Measurements on AgI (phase not stated) find a band gap of 2.8 eV (direct). According to HSE06@PBE, NaCl-type silver(I) iodide has a calculated band gap of 1.71 eV.

At the DFT-PBEsol level, ordered Hf<sub>0.25</sub>Zr<sub>0.75</sub>Si<sub>2</sub> (Amm2, #38) shows an energy of formation of -0.74 eV/atom.

According to PET-OMat-S (machine-learned potential), SiNiGe (P6<sub>3</sub>/mmc, #194) has an energy of formation of 0.32 eV/atom.

At the CHGNet 0.3.0 (machine-learned potential) level, spinel CuRh<sub>2</sub>Se<sub>4</sub> shows a volume of 20.1 Å³/atom.

At the PET-OMat-S (machine-learned potential) level, V<sub>4</sub>In<sub>2</sub>BO (P-3m1, #164) (remark: doubtful: it relaxed to a cell whose proportions differ from the given one's by over 8%; without LO-TO splitting) shows a top optical phonon of 670 cm-1.

According to DFT-PBE, Zr4S5Se3 (Cm) has a volume of 24.7 Å³/atom.

Measurements on unstrained Cs2SnCl6 (vacancy-ordered double perovskite, Fm-3m) find a band gap of 3.9 eV. At the DFT-PBE level, vacancy-ordered double perovskite cesium tin(IV) chloride (Fm-3m, #225) (-3% (110) biaxial strain, out-of-plane dimension fixed) shows a calculated band gap of 2.56 eV.

When CuInS2 (chalcopyrite, I-42d) is measured, the electronic permittivity is 6.3 (from refractive index squared) and the refractive index is 2.6. According to DFT-PBEsol, copper indium sulfide (P6<sub>3</sub>/mmc, #194) (remark: doubtful) has a mean electronic relative permittivity of 7.255 and a long-wavelength refractive index (mean over directions) of 2.693.

At the rSCAN level, AlGaP2 (P-4m2) shows a volume of 20.5 Å³/atom.

Measurements on TiRh (phase not stated) find a formation enthalpy of -143 kJ/mol (calorimetry at 1400 K, high-temperature mixing calorimetry). According to DFT-PBEsol, CsCl-type TiRh has an energy of formation of -0.72 eV/atom.

At the DFT-PBE level, Zr<sub>10</sub>Al<sub>3</sub>Sb<sub>3</sub> (P-62m, #189) (biaxially strained by +2.4% in the (0001) plane) shows a calculated band gap of 0.00 eV.

Experimentally, unstrained AlN (hexagonal, P63mc) has a band gap of 6.0 eV. According to DFT-HSE06, wurtzite aluminum nitride (P6<sub>3</sub>mc, #186) (-1.6% axial strain in the [0001] direction) has a calculated smallest direct gap of 5.339 eV.

According to MACE-MPA-0 (machine-learned potential), Zr<sub>4</sub>CoIr<sub>3</sub>Sb<sub>4</sub> (P-43m, #215) has a longitudinal speed of sound in a polycrystal of 5.016 km/s, a transverse speed of sound in a polycrystal of 2.597 km/s and an elastic Debye temperature of 315.7 K.

At the DFT-r2SCAN level, Ti<sub>2</sub>WSi<sub>2</sub>Ge<sub>4</sub> (C2, #5) (+1.6% axial strain in the [010] direction) shows a volume of 15.0 Å³/atom.

At the rigid-ion Morse (force field) level, GeSi3O8 (C2/m) (+1% biaxial strain in the (100) plane) shows an energy relative to the unstrained cell of 3.149 meV/atom and a mean in-plane stress, positive in tension of 5.798 GPa.

According to DFT (LDA), MnFe<sub>3</sub>B<sub>4</sub> (Pm, #6) (biaxially strained by -2% in the (001) plane) has a density of states within about 0.2 eV of the Fermi level of 0.664 states/eV per atom, a spin polarisation near the Fermi level of -63.78 % and a largest spin moment on one atom of 1.525 μB.